First-principles data

Task: estimate the r2SCAN+U result for orthorhombic Pt3FeO6 in Cmmm.
Answer: crystallographic density D_x 10.85 g/cm3 and formation energy with respect to competing phases 11 meV per atom